InZnNS [#160] | r2SCAN+rVV10 | mass per unit volume: 5.45 g/cm3 | energy above the convex hull of competing phases: 50 meV/atom | cohesive energy (E_coh): 3.56 eV per atom
AlBeBS4 [#82] | r²SCAN | K0: 79 GPa
SnTi3O8 [#10] | B3LYP | ion-clamped dielectric constant: 4.65 | lowest optical phonon frequency at Γ: -72 cm-1 | wavenumber of the highest vibrational mode at the Brillouin zone center with TO–LO splitting: 780 cm-1
VZr4Si3 [#140] | r²SCAN | net spin moment: 0.00 μB/atom
YKF4 [#123], temperature: 300, mass of: K, mass: 6.9 | Boltzmann equation in the hybrid HSE06, with K's mass set to 6.9 | relative coherence contribution to the lattice thermal conductivity at room temperature (BTE, HSE06, mass of one element modified): 7.00 % | proportion of heat-carrying phonon scattering due to 4-phonon interactions at room temperature (Peierls-Boltzmann equation, HSE06 hybrid functional, one element assigned a different mass): 7.0 % | Λ50% of κL accumulation (300 K, BTE, HSE06, one element's mass changed): 10.6 nm | κL along a at room temperature (HSE06 BTE, one element's mass changed): 6.30 W/(m K) | lattice thermal conductivity along the b axis at room temperature from the Boltzmann transport equation in HSE06 with the atomic mass of one element changed: 6.30 W/(m K) | κph parallel to c at room temperature from the Peierls–Boltzmann equation at the HSE06 level, with one element assigned a different mass: 2.47 W/(m K)
Fe2SrO4 [#62] | r2SCAN+U | modulus of elasticity in shear: 89 GPa | Young's modulus: 227 GPa
Ni3Hg2TeO8 [#13] | r2SCAN+U | mass per unit volume: 7.22 g/cm3 | energy above the convex hull of competing phases: 26 meV/atom
CuCaO2 [#12] | HSE (remark: without spin-orbit coupling) | valence-band DOS effective mass md* from HSE06: 5.59 m_0 | HSE06 hole complexity factor: 3.3 | mh* in the lightest direction (HSE06): 0.90 m_0 | minimum same-k energy spacing between the topmost valence band and the next near the valence band maximum in HSE06: 0.56 eV | assured Nv*K* for holes (HSE06): 3.3 | assured DOS mass md* for holes from HSE06: 5.59 m_0
cubic WSnO4, (201) surface | r²SCAN | ionization potential: 6.59 eV
Au3PtH [#156] | r²SCAN | mass per unit volume: 17.84 g/cm3 | DOS at EF: 0.255 per eV per atom
PbCd [#109] | r²SCAN | second-highest principal plasma energy divided by the highest: 1 | solar absorption efficiency of a flat surface: 23 % | visible light transmittance of a film 10 nm thick: 19 % | Q_LSP (−ε′/ε″) at 633 nm: 0.87 | reflectance (633 nm): 75 % | reflectance difference between polarizations at 633 nm: 8 points
NbTiCrO6 [#113] | HSE | calculated VBM–CBM gap: 3.30 eV
Lu2Ge2O7 [#12] | r²SCAN | formation energy per atom: -2.81 eV per atom
NbTlO2F2 [#157] | a fit to the RPA's screening (on r2SCAN's bands) | inverse screening length: 1.29 Å⁻¹
Cs3Mg3TaW3O16 [R3c] | r2SCAN+U | formation energy per atom: -2.57 eV per atom
GaSbO4 [#109] | HSE | calculated minimum vertical gap between the valence and conduction bands: 2.84 eV
SnScCsS4 [#12] | HSEsol | calculated minimum vertical gap between the valence and conduction bands: 1.57 eV | calculated electronic band gap Eg with SOC included: 1.56 eV | mass per unit volume: 3.60 g/cm3 | energy above the convex hull of competing phases: 3 meV/atom
Pt2CuO3 [#66], (100) surface | r2SCAN+rVV10 | surface energy: 1.61 J/m2
Ag7Y2O2Br7Cl2 [#129] | Meep, on r2SCAN with the gap of HSE06 | wire grid polarizer contrast ratio at 193 nm: 28.9 dB | wire-grid polarizer transmittance at 193 nm: 28 %
Ti4P3S [#194] | r²SCAN | K0: 137 GPa
Ni2FeMnB3 [#62] | r2SCAN, harmonic | lowest zone-center optical phonon frequency from r2SCAN (imaginary modes shown as negative): 88 cm-1 | highest zone-centre mode frequency from r²SCAN, neglecting LO–TO splitting: 829 cm-1 | DFT (r2SCAN) frequency of the lowest-lying period-doubling lattice mode (imaginary taken as negative): 52 cm-1 | wavenumber of the largest imaginary mode at the r²SCAN level (written as negative, 0 if absent): 0 cm-1 | phonon cutoff frequency from r2SCAN: 829 cm-1 | mode-averaged phonon frequency ω_avg from the r2SCAN meta-GGA: 364 cm-1
AgNO3 [R3c] | the Bethe-Salpeter equation for an X-ray absorption spectrum (on r2SCAN's bands) | BSE absorption cross-section at the first O K-edge peak: 2.34 Mb
Li2ScZrSb8O15N [C2] | HSE | calculated minimum vertical gap between the valence and conduction bands: 3.18 eV
Tl2Sb2O9P2 [#8] | G₀W₀@r2SCAN (with r2SCAN's spin-orbit coupling added) | minimum vertical band gap from one-shot GW with spin-orbit coupling: 5.12 eV | calculated Eg,dir − Eg (G0W0+SOC): 0.03 eV